Crystal  Space group  Case  Theory  Remark  ²⁷Al isotropic hyperfine coupling constant [MHz]  ²⁷Al anisotropic hyperfine constant b (A∥ = a + 2b) [MHz]
wurtzite AlN  P63mc  Ge on Al's site next to S on N's site, charge +1, spin 1/2, about Cs symmetry, nucleus: Al with 4 N at 1.87 to 1.90 Å, 3.21 Å from the atom with the most spin, mean of 2 alike  r2SCAN on HSE06 geometries  this charge is never the stable one; the isotropic part lacks core polarization  13.6  1.42
HfZrO$_4$  Pc, no. 7  ($\mathrm{Al_{Zr}}$ + $\mathrm{F_{O}}$) complex, polar orthorhombic phase, Hf and Zr in alternate (001) planes, charge +1, spin 1/2, on the O site with 2 Hf and 1 Zr at a mean 2.11 Å, about C1 symmetry, nucleus: Al with 5 O at 1.87 to 1.97 Å, part of the defect, 1.89 Å from the atom with the most spin  PBEsol on HSE06 geometries  a lower, rearranged state exists; the isotropic part lacks core polarization  -27.6  0.76
α-Al$_2$O$_3$  R$\bar{3}$c, no. 167  ($\mathrm{C_{O}}$ + $\mathrm{Ge_{Al}}$) complex, charge 0, spin 1/2, about C1 symmetry, nucleus: Al with 5 O at 1.85 to 2.03 Å and 1 C at 2.00 Å, 2.0 Å from the atom with the most spin  HSE06  the isotropic part lacks core polarization  27.1  4.81
cubic Y2O3  Ia-3  Al on Y's site next to Al on Y's site, charge -1, spin 1/2, on the Y site with 6 O at a mean 2.28 Å and the Y site with 6 O at a mean 2.28 Å, about C1 symmetry, nucleus: Al with 4 O at 1.82 to 1.86 Å, part of the defect, 3.26 Å from the atom with the most spin  PBEsol on HSE06 geometries  the isotropic part lacks core polarization  44.2  0.59
C  Fd-3m  Al on C's site next to N on C's site, charge -1, spin 1/2, about Cs symmetry, nucleus: Al with 1 N at 1.71 Å and 3 C at 1.78 to 1.80 Å, part of the defect, 2.64 Å from the atom with the most spin  r2SCAN on HSE06 geometries  the isotropic part lacks core polarization  -1.98  0.71